DFT results

## α-cristobalite SiO$_{2}$(101) surface with 4.9 single silanols/nm², etch step (*O)Si(CH3)3 + HF(g) + H2O(g) → *OH + H2O(g) + SiF(CH3)3(g) (HF breaking the last Si-O back bond, with H2O as the proton's relay), 1.63 nm² cell
r2SCAN+rVV10 results
remark: this method missed its lab check on barriers
activation barrier (from the adsorbed state): 1.54 eV
transition-state energy (relative to the separated reactants): 0.04 eV
reverse barrier (from the adsorbed products): 1.41 eV